Computed values

According to PBEsol, Zn substituting for In (site 6 of 7) in Ti5In11 [P4mm] (1 in 22) has a substitution energy of 0.0 eV.